## NbSnS3Se (space group No. 156), Sb_Sn center (next to 6 S), 1 in every 6 substituted
r2SCAN+D3(BJ) results
substitution energy: 1.29 eV

## rhombohedral perovskite lanthanum aluminum oxide, W_La center, 1 in every 8 substituted
mBEEF results
remark: doubtful: it includes the strain energy of another functional's geometry
substitution energy: 9.81 eV

## NbRh2Pd (space group No. 123), Zn_Pd center, 1 in every 8 substituted
PET-MAD-S 1.6 (machine-learned potential) results
substitution energy: 0.02 eV

## Sn4PtS10 (space group P-3m1), Se substituting for S (site 3 of 5), 1 in 30
MACE-MPA-0+D3(BJ) (machine-learned potential) results
substitution energy: 0.25 eV

## VMo2TaS8 (space group No. 25), Cr_Mo center (site 2 of 2), 1 in every 4 substituted
DFT-r2SCAN results
remark: doubtful: it includes the strain energy of another functional's geometry
substitution energy: 0.76 eV

## Al8C3N4 (space group No. 166), Mn_Al center (next to 1 C and 3 N), 1 in every 24 substituted
DFT-HSE06 results
remark: doubtful: it includes the strain energy of another functional's geometry
substitution energy: 2.49 eV

## CoAuSn6 (space group No. 148), Pt_Au center, 1 in every 4 substituted
DFT-r2SCAN results
remark: doubtful
substitution energy: -0.51 eV

## strontium oxide chloride (space group No. 186), Ba_Sr center (10-fold site), 1 in every 16 substituted
DFT-PBEsol results
substitution energy: -0.07 eV